First-principles data

HSE06+D3(BJ)//r2SCAN+rVV10 gives a 6-atom Mo cluster on monolayer MoS2 (unreacted with the surface) (remark: the same calculation in r2SCAN+rVV10 missed its lab check) an energy of the heaped or upright form less the flat-lying form of -1.86 eV. PBEsol on r2SCAN geometries predicts that a PKA on the Ge sublattice of ordered Si0.5Ge0.5 (F-43m) (PKA coordinated by 4 Si, 144-atom supercell, 0 K, recoil direction [1 0.08 0.09], 55° from the direction to a bonded neighbor, impact parameter 1.4 Å with the Si atom 4.4 Å ahead, single trajectory, PKA energy 20.6 eV) (remark: not checked against measurements) has a stored defect energy after relaxation of 5.36 eV. transition-state theory on optB88-vdW//r2SCAN+rVV10 gives the reaction Hf(NMe2)4 → C8H23HfN4* + H* (by C-H scission; Hf(NMe2)4 = tetrakis(dimethylamido)hafnium) at a full inhibitor layer of pyridine (bound by pyridine → C5H4N* + H*; 3.8 per nm²), less one molecule per cell, on bare TiSi2(001) in the C54 phase (1.57 nm² surface unit cell, gas-phase pressure of 10 Pa) (remark: not checked against measurements; assumes that the H is carried off; from a constrained structure, not a true saddle; its electronic state is in doubt; the slab has a lower form; with estimated vibrations) a log10 of net reaction events per site per second at 150 °C, disregarding competing reactions of -15.5, a log10 of net reaction events per site per second at 250 °C, disregarding competing reactions of -13.9 and a log10 of net reaction events per site per second at 350 °C, disregarding competing reactions of -12.8. transition-state theory on rev-vdW-DF2//r2SCAN+rVV10 gives the reaction Ru(acac)2(CO)2 → Ru(acac)2(CO)* + CO (Ru(acac)2(CO)2 = bis(acetylacetonato)dicarbonylruthenium) on SiOCH model surface of methylated a-SiO2 (2.8 Si-CH3/nm², 1.4 OH/nm²) (1.45 nm² surface unit cell, gas-phase pressure of 10 Pa) (remark: this method missed its lab check on sticking probabilities; one patch of a glass that a learned potential made; the slab may have a lower form; with estimated vibrations) a log10[k(250 °C)/s⁻¹] for the adsorbed precursor state reacting of -5.0. r2SCAN+rVV10 predicts that the reaction O-[C4H13NSi]* + MoO2Cl2 → O-MoOCl2(O[C4H13NSi])* at a full inhibitor layer of bis(dimethylamino)dimethylsilane (bound by SiMe2(NMe2)2 + 2 H* → SiC4H13N* + C2H7N; 2.0 per nm²), less one molecule per cell, on amorphous WO3 slab with a surface OH density of 4.1 per nm², modeling the native oxide on tungsten (supercell area of 1.46 nm²) (remark: not checked against measurements; one patch of a glass that a learned potential made) has an apparent activation energy relative to the separated reactants of 0.43 eV, an activation barrier relative to the adsorbed state of 1.86 eV and a reaction energy to the adsorbed products, relative to the separated reactants of -0.31 eV. harmonic transition-state theory on r2SCAN+rVV10//rev-vdW-DF2 predicts that MoOCl4* → MoOCl3* + Cl* on the Si-terminated Mo5Si3(110) surface (remark: the same calculation in rev-vdW-DF2 missed its lab check on barriers; a bond is so stretched that an adsorbate may be little more than its pieces; it probably has a faster way to split) has a log10(k_rev/s⁻¹) at 300 °C, per site at unit coverages of 0.8. optB88-vdW//r2SCAN+rVV10 predicts that SiCl4 adsorbed on silicon (100) surface, 2×1 dimer reconstruction, with one hydrogen atom on each dimer atom (supercell area of 1.18 nm²) (remark: not checked against measurements) has a non-dissociative adsorption energy (negative if bound) of -0.43 eV. GGA-PBEsol predicts that the fcc Cu(111) / D513 Cu2Al3(11-20) junction (stacking from bottom to top, 20:3 coincidence cell, strain ≤ 1.6%, close-packed rows rotated by 13° from one crystal to the next) (remark: the same calculation in r2SCAN missed its lab check; an idealized interface) has a work of adhesion between the lower Cu and the upper Cu2Al3 of 2.64 J m-2. DD-PBE0 gives the Cl_O defect in a-In-Ga-Zn-O with a cation ratio of In:Ga:Zn = 1:1:2 (O site with initial bond lengths O–Zn = 1.94 and 2.00 Å, O–In = 2.12 Å, O–Ga = 2.14 Å) (remark: a learned potential made the glass; not checked against measurements; one site in one model; includes a lasting rearrangement of the glass) a (+/−) charge transition level below the CBM of -0.21 eV. transition-state theory on optB88-vdW//r2SCAN+rVV10 gives the reaction MoCl5 → MoCl4* + Cl* at a full inhibitor layer of 1,3-diisopropylimidazol-2-ylidene (bound by IiPr → C9H15N2* + ½ H2; 1.3 per nm²) on W (110), bare (1.48 nm² surface unit cell, gas-phase pressure of 10 Pa) (remark: not checked against measurements; an unconfirmed saddle; other bonds change too; the inhibitors move aside, over an unknown barrier; with estimated vibrations) a base-10 logarithm of the reverse rate coefficient in s⁻¹ at 400 °C of 8.9. PBEsol + Boltzmann transport gives ideal flat Zr-terminated Zr4Al3(10-10) surface of the P6/mmm phase, free of adsorbates (termination with the outermost layer 0.79 Å above the (Al) layer beneath it, primitive surface unit cell) (remark: the same calculation in r2SCAN missed its lab check on pure metals) a non-specularity 1 − p of electron scattering (0 if specular) of 0.161, a one surface's contribution to (ρ − ρ0)d in a thick film, averaged over all current directions of 4.05 μΩ cm nm, an excess resistivity × film thickness per surface, thick-film limit, for current flow along [0001] of 0.88 μΩ cm nm, an excess resistivity × film thickness per surface, thick-film limit, for current flow along [1-210] of 7.22 μΩ cm nm, a surface diffuseness 1 − p of the unrelaxed structure (0 = fully specular) of 0.149 and a resistivity increase due to surface scattering times film thickness, per surface, for thick films with specularity set to zero of 25.08 μΩ cm nm. PBEsol on r2SCAN geometries predicts that a substitutional Ir impurity at the Al site (Ir_Al) in Al3Sc (Pm-3m) (chemical-potential range limited by precipitation of the pure elements or by vacancies forming spontaneously, without other compounds as competing phases) (remark: not checked against measurements) has a solution energy of Ir under Al-rich conditions, relative to bulk Ir of -1.15 eV and a solution energy of Ir under Sc-rich conditions, relative to bulk Ir of -1.78 eV. rev-vdW-DF2 gives AlH2Cl adsorbed on Al/Ir-terminated IrAl(110) (remark: a bond is so stretched that an adsorbate may be little more than its pieces) a vibrational zero-point energy change accompanying adsorption of 0.05 eV, a q_ads (Bader) of 0.87 e, a ΔΦ_ads at an area of 1.02 nm² per adsorbate of -0.02 eV and a largest harmonic frequency of the adsorbed species of 1940 cm-1. rev-vdW-DF2 gives the reaction CH2NH2* → CH2* + NH2* on Mo/N-terminated β-Mo2N(001) (remark: the program warned about an electronic state) a dTS(C-N), breaking bond of 1.98 Å, a magnitude of the TS imaginary frequency with the slab atoms held fixed of 509 cm-1, a Q_ads^TS (Bader, net) of -0.71 e and a ΔE_ZPE‡ for the forward reaction of -0.16 eV. PBEsol on rescaled r2SCAN geometries predicts that an unsupported (111) film with a thickness of 0.93 nm, made of NiSi2 (Fm-3m) (9 atomic planes, both surfaces ending in Si 0.78 Å above the adjacent Ni plane as cut) (remark: this method missed its lab check on elements' work functions) has a work function of 4.52 eV. optB88-vdW//rev-vdW-DF2 predicts that the reaction MoCl5(g) + 5/4 N2H4(g) → Mo(s) + 5/4 N2(g) + 5 HCl(g) (remark: this method missed its lab check, putting depositions too far uphill) has a reaction energy from total electronic energies of 0.60 eV, a Gibbs reaction energy at 200 °C, all gases at 1 bar each of -2.49 eV, a Gibbs reaction energy at 300 °C, all gases at 1 bar each of -3.01 eV and a Gibbs reaction energy at 400 °C, all gases at 1 bar each of -3.53 eV. r2SCAN-D4//ωB97X-D3(BJ) predicts that the reactant complex of the gas-phase abstraction AlH(CH3)2 + Cl → Al(CH3)2 + HCl (doublet) (remark: not checked against measurements) has an enthalpy relative to the separated reactants at 298 K of -218.2 kJ/mol. r2SCAN-D4//ωB97X-D3(BJ) gives the gas-phase dissociation Si(tBu)Cl2 → Si(tBu)Cl + Cl (remark: not checked against measurements) a bond strength (BDE, 0 K) of 3.76 eV. rev-vdW-DF2 gives an ordered monolayer of the carboxylic acid C12H24O2 (R-COOH → RCOO* + H*, R = undecyl, H* on a surface anion) on clean Cu2O(111) surface (packing density 3.23 molecules/nm², 1 per supercell) (remark: this kind of calculation missed its lab check; such changes were mostly too negative; a non-stoichiometric surface may be more stable; protons moved, so the layer isn't quite the equation's product; includes a rearrangement of the surface) a work function change upon coating (vacuum level shift, no band bending) of -1.36 eV. PW6B95-D3(BJ)//ωB97X-D3(BJ) predicts that the gas-phase reaction MoO2Br2 + C6H5OH → MoO(OC6H5)(OH)Br2 (second reactant: a molecular model of a phenolic hydroxyl; surface modeled: an oxidised carbon mask, or a resist) (remark: not checked against measurements) has an enthalpy change of the reaction at 298 K of -27.3 kJ/mol. r2SCAN on r2SCAN+rVV10 geometries predicts that a surface Ga atom (bonded to 3 N, and to C of the adsorbate; 0.2 Å above the adsorbate-free surface's top heavy atom) beside reacted SiMe3Cl (split into C2H6ClSi (on Ga and N) and CH3 (on Ga)) on clean GaN(10-10) (surface coverage 1.01 nm⁻²) (remark: other products may be lower) has a ground-state Bader charge of Ga of 1.50 e and a Bader atomic charge q(Ga) in the core-hole final state, hole charge counted of 1.79 e. transition-state theory on r2SCAN+rVV10 with PBEsol's prefactor gives a single Rh adatom at a B step (with a triangular microfacet), with Sb in every second site of its edge, of Rh(111) (remark: this method missed its lab check on barriers; the adatom is metastable, as it's lower once it enters or rearranges the surface; the slab's magnetism may be an artefact; the added element's arrangement is assumed) a k_terrace per path for hopping (T = 25 °C) of 8.1e+08 s⁻¹, a k_terrace per path for hopping (T = 100 °C) of 3.9e+09 s⁻¹, a k_terrace per path for hopping (T = 250 °C) of 2.4e+10 s⁻¹ and a k_terrace per path for hopping (T = 400 °C) of 6.5e+10 s⁻¹. r2SCAN with semicore states predicts that an O atom (bonded to 2 Ga and 1 Zn at 1.82 to 2.20 Å) in glassy InGaZnO4 (no defects, quench #6) (remark: such values missed their lab check; a learned potential made the glass) has a C_Q (e²qQ/h) of ¹⁷O of 5.65 MHz. r2SCAN+SOC predicts that LiSe2Zr (P-3m1) (after r2SCAN structural relaxation) (remark: the lattice has imaginary phonons at 295 K in one or more functionals) has an average carrier speed at the Fermi level of 5.78 ×10⁵ m/s.